Computed values

Q: What does r2SCAN molecular dynamics give for one impact of a neutral 25 eV He atom on uncovered W(100) substrate (target at 0 K, bombarded at normal incidence, line of incidence 1.86 and 1.99 Å from two W atoms in the top surface plane, depth zero at the highest host atom, negative on the vacuum side) (remark: one trajectory, not a mean)?
A: The projectile–nearest-atom separation at 12.4 fs is 1.17 Å, the projectile–nearest-atom separation at 14.9 fs is 1.53 Å, the projectile–nearest-atom separation at 28.4 fs is 1.04 Å, the projectile–nearest-atom separation at 50.9 fs is 1.56 Å, the projectile–nearest-atom separation at 125.9 fs is 1.60 Å and the projectile–nearest-atom separation at 276.3 fs is 1.78 Å.

Q: What does HSE06 hybrid DFT give for the Cl-decorated V_O near the interface between the (001) face of monoclinic HfO<sub>2</sub> and amorphous SiO<sub>2</sub> (0.7 Å inside the m-HfO<sub>2</sub> layer, measured from interface 1) (remark: one site in one model; the defect moves or rebonds away from this site)?
A: The total spin magnetization in charge state +1 is 0.00 μ_B, the length of the shortest bond formed by the Cl atom, with Hf, charge state +1 is 2.385 Å and the net atomic charge on the Cl atom from IAO population analysis, charge state +1 is -0.21 e.